Calculated properties

DFT (r2SCAN) run on ScPd2Al3 (space group #191) finished: per-atom electron population of the occupied Sc(3d) states = 1.7, band center ε_3d − EF of occupied Sc states = -1.74 eV, per-atom electron population of the occupied Pd(4d) states = 9.3, band center ε_4d − EF of occupied Pd states = -3.97 eV, per-atom electron population of the occupied Al(3p) states = 2.4, band center ε_3p − EF of occupied Al states = -3.56 eV
DFT (r2SCAN) run on Ni5Ga2Al (space group #139) finished: per-atom electron population of the occupied Al(3p) states = 2.4, band center ε_3p − EF of occupied Al states = -4.17 eV
r²SCAN+rVV10 run on C2H14N2O16P4Sc2 (space group #13) finished: per-atom electron population of the occupied C(2p) states = 2.9, normalized first moment of the occupied C 2p projected density of states about the VBM = -4.76 eV, per-atom electron population of the occupied P(3p) states = 1.1, normalized first moment of the occupied P 3p projected density of states about the VBM = -4.89 eV, per-atom electron population of the occupied O(2p) states = 5.0, normalized first moment of the occupied O 2p projected density of states about the VBM = -2.65 eV
DFT (r2SCAN) run on La2Pd5Pt (space group Pbam) finished: per-atom electron population of the occupied Pt(5d) states = 9.0, band center ε_5d − EF of occupied Pt states = -2.74 eV